Simulation summary

Q: What does SG4 give for TiSnS2Se2 [P-3m1] (at 6 GPa)?
A: The density of states within about 0.2 eV of the Fermi level is 0.189 states/eV per atom.